Ni₃Pt₅ (No. 65), no spin by PBEsol → volume 13.4 Å³/atom
AlInN₅Sc₃ (No. 160), at 4 GPa by rev-vdW-DF2 → mean electron mass 0.47 m_e
GaHfS₂ (No. 166) by PBEsol → volume 22.1 Å³/atom
MnW₅ (No. 65), no spin by optB86b-vdW (remark: doubtful: it includes the strain energy of another functional's geometry) → energy relative to the ferromagnetic start 28.18 meV per Mn atom
AlFeH₆Na (No. 149), +0.75% biaxial strain in the (0001) plane by PBEsol → volume 9.0 Å³/atom
MoSn2S4Se2 (C2/m) by rev-vdW-DF2 → volume 22.4 Å³/atom
scheelite LuNbO4 (I41/a) by r²SCAN+D3(BJ) (remark: without LO-TO splitting) → top optical phonon 802 cm-1
Co₂Fe₂Ni₂Pd (No. 8), R3m order with 0% unlike pairs by HSE06 (remark: doubtful: the cells may be in different spin or electronic states, so their differences needn't come from the stated change) → density of states within about 0.4 eV of the Fermi level 0.486 states/eV per atom, spin polarisation near the Fermi level -55.67 %, largest spin moment on one atom 3.231 μB